Calculated properties

| formula | case | functional | remark | most stable defect charge state with the Fermi energy at the amorphous InGaZnO₄ valence-band edge [e] |
|---|---|---|---|---|
| V_O + N near the interface of a-SiO₂ on a-InGaZnO₄ (model 2) | 2.3 Å into the a-InGaZnO₄ from interface 1 | TASK | one site in one model; shallow levels aren't counted; the defect moves or rebonds away from this site; includes a wider rearrangement of the stack; a more oxidized form may be more stable | 5 |
| O vacancy plus added NH near the interface between amorphous Al₂O₃ and the amorphous InGaZnO₄ beneath it | 6.4 Å into the a-InGaZnO₄ from interface 1 | TASK | one site in one model; shallow levels aren't counted; the passivant doesn't stay bonded at the defect; includes a wider rearrangement of the stack; its depth differs with its charge | 5 |